DFT results

Task: estimate the r2SCAN result for monoclinic RuMo3 in No. 11 (at 12 GPa).
Answer: volume per atom 14.7 Å^3/atom

Q: What does MGGAC give for trigonal HgInTeI in No. 156 (+1.6% biaxial strain in the (0001) plane)?
A: The electron effective mass m* is 0.19 m_e.

Q: What does rev-vdW-DF2 give for TiTeSe in P-3m1?
A: The density of states within about 0.4 eV of the Fermi energy is 0.501 states/eV per atom.

Q: What does MACE-MPA-0 (machine-learned potential) give for L12 Fe3Ga in Pm-3m (+0.75% uniaxial strain along [111])?
A: The strain energy is 0.490 meV/atom and the σ_uniaxial (tensile > 0) is 1.727 GPa.